DFT results

cesium palladium iodide (Cs₂PdI₄) in I4/mmm, No. 139 was studied in r²SCAN, where its calculated minimum vertical gap between the valence and conduction bands equals 1.50 eV. Within r2SCAN+rVV10, NiSeS in P213 is found to have a ΔHf of -0.39 eV/atom. Within DD-RSH-CAM with spin-orbit coupling, NaGeB₃ in R3̄m, No. 166 is found to have a calculated band gap Eg of 3.51 eV. barium thorium oxide (BaThO₃) in I4/mcm, No. 140 was studied in HSE06, where its ΔHf equals -3.42 eV/atom. Within r²SCAN, intermetallic Sr₂MgPd₂ in Immm, No. 71 is found to have a ΔHf of -0.57 eV/atom. SmGa2Al2 in I4/mmm was studied in r²SCAN, where its volume per atom equals 19.2 Å³/atom. palladium vanadium fluoride (Pd₃V₂F₁₂) in R3̄, No. 148 was studied in r2SCAN+U, where its calculated minimum vertical gap between the valence and conduction bands equals 0.51 eV. Within r²SCAN, copper beryllium phosphide (CuBeP) in P4/nmm, No. 129 is found to have a volume per atom of 12.5 Å³/atom. potassium manganese fluoride (KMn₂F₇) in Cmce, No. 64 was studied in r2SCAN+U, where its volume per atom equals 12.5 Å³/atom. Within r2SCAN+U, silver vanadium fluoride (Ag₃V₂F₁₄) in R3̄, No. 148 (remark: the magnetic order is undecided) is found to have a magnetic moment of 0.05 μB/atom. Within GGA-PBE, EuAsCl in Pnma is found to have a largest atomic magnetic moment of 6.78 μB, a magnetisation μ0M of 0.00 T and an energy advantage of parallel spin alignment over the best alternative arrangement of -7 meV per magnetic atom. MgB₂N₂ in R3̄m, No. 166 was studied in r²SCAN, where its density ρ equals 3.40 g/cm3, its formation energy with respect to competing phases equals 409 meV/atom and its cohesive energy per atom equals 5.43 eV/atom.